Computed values

compound	symmetry	system	theory	conduction band minimum below the vacuum level [eV]
monoclinic VTiO4(010) slab	P21/m	9.2 Å thin film	HSE06	4.18